Compound & Symmetry & Case & Theory & Shortest Ta–Ta distance [Å] & Minimum interatomic distance r_min for Ta-Zr pairs [Å] & Minimum interatomic distance r_min for Ta-N pairs [Å] & Shortest Zr–Zr distance [Å] & Minimum interatomic distance r_min for Zr-N pairs [Å] & Shortest N–N distance [Å] \\
\hline
ZrN & Fm-3m & randomly placed Ta atoms on Zr sites, 2.9 per 100 lattice sites, or 6% of the Zr sites & PBEsol & 3.15 & 3.16 & 2.21 & 3.18 & 2.25 & 3.06 \\